First-principles data

crystal  symmetry  case  functional  remark  result
WMoS₂Se₂  P6̄m2, no. 187  -  optB86b-vdW  -  electron effective mass 0.63 m0
Ba₂MnHgS₄  P4/mmm, no. 123  -  PBE  -  magnetization M 0.53 μ_B/atom
ZrTi₂S₆  P3̄m1, no. 164  at the lattice parameters of ZrSn₂S₆  rev-vdW-DF2  -  calculated bandgap energy 0.32 eV
Sc₃In₂N₅  I4/mmm, no. 139  -  HSE06+D3(BJ)-ATM  -  calculated bandgap energy 1.38 eV
NaLiTa₂O₆  R3, no. 146  ε_biax = -2% in the (101̄0) plane  PBE  -  harmonic mean of the directional hole effective masses 2.463 m0; E(ε) − E(0) 8.109 meV atom⁻¹; average in-plane normal stress (+ tensile, − compressive) -5.446 GPa
Rb2Mg2SbBi  P4mm  -  PBE+D3(BJ)  -  ΔEf -0.58 eV per atom
TaNbV₂O₁₀  Amm2, no. 38  ε_biax = +2% in the (001) plane  PBE  doubtful  harmonic mean of the directional hole effective masses 2.203 m0
InSe  I4/mcm  -  PET-OMAD-S (machine-learned potential)  -  lowest zone-centre optic mode frequency (negative when imaginary) -30.93 cm⁻¹